Simulation summary

## (101) surface of α-cristobalite SiO2 with a single-silanol density of 4.9 nm⁻², N atom (in H2HfI2N; bonded to 2 H and Hf; accepting an H bond from O) of the adsorbed product of the step O-HfI3* + NH3 → O-HfI2(NH2)* + HI (earlier: HfI4 binds at O-H and loses I as HI), coverage 0.61 × 10¹⁴ cm⁻²
HSE06 ΔSCF on r2SCAN+rVV10 geometries results
remark: its lab check passed, but had no case like this; the product may have lower forms
BE(N 1s) relative to E_vac of the surface prior to adsorption (single-line experimental calibration): 403.89 eV

## NH2/NH-terminated β-Si3N4(0001) with 6.0 NH2 nm⁻² and 6.0 NH nm⁻², surface N atom (bonded to 2 H and N; 0.6 Å below the adsorbate-free surface's top heavy atom) beside reacted XeF2 (split into Xe (with no bond to the surface), F (with no bond to the surface) and F (on Si)), coverage 0.67 × 10¹⁴ cm⁻²
HSE06 ΔSCF on r2SCAN+rVV10 geometries results
remark: its lab check passed, but had no case like this; other products may be lower
BE(N 1s) relative to E_vac of the surface prior to adsorption (single-line experimental calibration): 404.49 eV
E_B(N 1s) − E_B(substrate N 1s): 4.06 eV